First-principles data

cubic Cs2 F6 Na1 Rh1 (Fm-3m, #225) (+4.5% biaxial strain in (001), no Poisson relaxation) was studied in CHGNet 0.3.0 (machine-learned potential), where its strain energy Es equals 12.53 meV per atom and its avg. in-plane stress (+ = tension) equals 2.308 GPa. Within PET-MAD-S 1.6 (machine-learned potential), α′-Ag3In (strained +3.38% in shear between [001] and [110]) is found to have a strain energy Es of 2.109 meV per atom and a τ_shear of 1.070 GPa. orthorhombic Cu2 S3 Sn1 (Imm2, #44) (+2% biaxial strain in (001), no Poisson relaxation) was studied in HSE06, where its strain energy Es equals 7.036 meV per atom and its avg. in-plane stress (+ = tension) equals 2.669 GPa. Within PET-OMAD-S (machine-learned potential), trigonal Hg2 Mg2 S1 Se3 (P3m1, #156) (-3% biaxial strain in (10-10), no Poisson relaxation) is found to have a strain energy Es of 16.76 meV per atom and an avg. in-plane stress (+ = tension) of -3.556 GPa. Within r²SCAN, trigonal Bi2 S6 Sr1 (P-31m, #162) (-1% [1-100] uniaxial strain) is found to have a strain energy Es of 0.286 meV per atom and a stress along the uniaxial loading direction (positive for tension) of -0.335 GPa. Within SCAN+rVV10, tetragonal Br1 Cl3 Cs1 Mg1 Rb1 (I4mm, #107) (+3% biaxial strain in (001), no Poisson relaxation) is found to have a strain energy Es of 8.439 meV per atom and an avg. in-plane stress (+ = tension) of 1.486 GPa. trigonal ordered Sn0.0625Ge0.75Si0.1875 (P3m1, #156) ((0001) plane strained biaxially by +1.5%) was studied in PBEsol, where its strain energy Es equals 5.318 meV per atom and its avg. in-plane stress (+ = tension) equals 2.397 GPa. trigonal Al5 As3 In1 Sb3 (P3m1, #156) ((11-20) plane strained biaxially by -1%) was studied in PBEsol, where its strain energy Es equals 2.003 meV per atom and its avg. in-plane stress (+ = tension) equals -1.203 GPa.